Nb1 O7 Sb3 [C2221] | DFT (r2SCAN) | ρ: 5.81 g/cm³ | energy above the convex hull of competing phases: 155 meV per atom | E_coh: 4.83 eV per atom
Cl1 Hf12 N4 Zn12 [R3m], spin-restricted | DFT (r2SCAN) | ρ: 11.29 g/cm³ | E_coh: 4.71 eV per atom | electronic DOS g(EF): 0.471 per eV per atom
Ag2GaAlSe4 [I-4] | r2SCAN+rVV10 | ρ: 5.35 g/cm³ | energy above the convex hull of competing phases: 1 meV per atom | E_coh: 3.60 eV per atom
C1 Ru32 Ta8 Zn24 [I4mm], spin-restricted | DFT (r2SCAN) | ρ: 11.56 g/cm³ | E_coh: 4.87 eV per atom | electronic DOS g(EF): 1.008 per eV per atom